Simulation summary

With HSE06 with spin–orbit coupling, we obtain for holes in Cu2InGaSe4 [I-4] a largest ratio of power factor to scattering time at 300 K of 12 ×10¹⁰ W/(m K² s), a largest ratio of power factor to scattering time at 600 K of 38 ×10¹⁰ W/(m K² s) and a largest ratio of power factor to scattering time at 900 K of 66 ×10¹⁰ W/(m K² s).

Calculations on electrons in the conduction band of wadeite-type Rb2TiSi3O9 with HSE06 with spin–orbit coupling yield a S (900 K, doping 1e+18 cm⁻³) of -859 μV/K, a S (900 K, doping 1e+19 cm⁻³) of -660 μV/K, a S (900 K, doping 1e+20 cm⁻³) of -462 μV/K and a S (900 K, doping 1e+21 cm⁻³) of -261 μV/K.